Calculated properties

Formula	System	Theory	Remark	Result
amorphous multicomponent oxide with In, Ga and Zn cations in a mole ratio of 2:3:1	Ga atom (bonded to 4 O at 1.85 to 1.93 Å), defect-free, melt-quenched sample 3	r2SCAN with semicore states	such values missed their lab check; a learned potential made the glass	quadrupole interaction constant C_Q of the ⁷¹Ga nucleus 25.7 MHz
TiO2(101) (anatase), bare	reaction NH3 → NH2* + H* (dissociative adsorption), 1.16 nm² supercell	rev-vdW-DF2//r2SCAN+rVV10	r2SCAN+rVV10 missed its lab check on barriers	reaction barrier with respect to the adsorbed initial state 1.21 eV; energy of the transition state with respect to the infinitely separated reactants 0.04 eV; reverse activation energy 0.00 eV
orthorhombic (Pca2_1) HfO2(001) ferroelectric capacitor with Ti-terminated TiN(111) electrodes at zero bias	8 cation planes thick, rock-salt TiN strained to fit the film, abrupt single-domain model, polarization counted from cubic fluorite, with 1/2 O added for each outermost cation at its top interface, polarized toward the top interface, planes counted from the interface that the polarization points away from	r2SCAN+rVV10	not checked against measurements	PDOS of cation plane 1 at the Fermi level 0.21 per eV per cation; PDOS of cation plane 2 at the Fermi level 0.0099 per eV per cation; PDOS of cation plane 3 at the Fermi level 0.0012 per eV per cation; PDOS of cation plane 4 at the Fermi level 0.00014 per eV per cation; PDOS of cation plane 5 at the Fermi level 0.00024 per eV per cation; PDOS of cation plane 6 at the Fermi level 0.0037 per eV per cation
Ge(110) with a single hydrogen atom chemisorbed on each first-layer germanium atom	etch step (*Ge)(*GeH)2GeF + H2O(g) → (*GeH)2GeF(OH) + *GeH (H2O breaking the Ge-Ge back bond), 1.36 nm² surface cell	HSE06-D3(BJ)//r2SCAN+rVV10 with a ωB97M-V cluster correction	r2SCAN+rVV10 missed its lab check on barriers	activation energy Ea with respect to the adsorbed reactant state 1.59 eV; ETS (relative to separated reactants) 1.32 eV; reverse activation energy 1.01 eV
amorphous In-Ga oxide (In:Ga = 1:5)	Ga atom (bonded to 4 O; 2.39 Å from the defect) at an O vacancy with one H 4.1 Å away (charge +1; as H on metal; the missing O was bonded to 3 Ga; the metals nearest to the vacant site are Ga at 2.2 Å, Ga at 2.6 Å, Ga at 2.9 Å, Ga at 3.1 Å and Ga at 3.1 Å)	HSE06 on r2SCAN geometries	such values missed their lab check; a learned potential made the glass; the sign means little, as η is near 1	quadrupole interaction constant C_Q of the ⁷¹Ga nucleus -16.6 MHz
Si DB backed by three Si atoms near the Si(001)/SiO2 interface, interface model 3	0.8 Å into the Si from interface 2, total charge 0, reaction: Si• + HF → Si-F + H	LC-ωPBE	one path at one site in one model; the released atom ends up bonded, not free; the products have a lower arrangement; not checked against measurements	reverse activation energy 1.51 eV; energy of the final state relative to the initial state -0.21 eV
the reaction Ti(N(CH3)2)3(Cp)* + H* → Ti(N(CH3)2)2(Cp)* + HN(CH3)2* on Si/Ti-terminated C54-TiSi2(131) (axes a < b < c)	-	RPBE//rev-vdW-DF2	an adsorbate's ring lies on the surface, and has nearly left its metal; only an estimate, as no saddle converged	reaction barrier referenced to the separately adsorbed reactants 1.22 eV
amorphous In-Zn-O with In:Zn = 1:5	Zn atom (bonded to 4 O; 3.15 Å from the defect) at interstitial H (charge +1; as a hydroxyl; nearest metals Zn at 2.4 Å, Zn at 2.4 Å, Zn at 2.5 Å, Zn at 2.8 Å and Zn at 2.8 Å)	LAK on r2SCAN geometries	such values missed their lab check; a learned potential made the glass	⁶⁷Zn quadrupolar coupling constant C_Q -26.6 MHz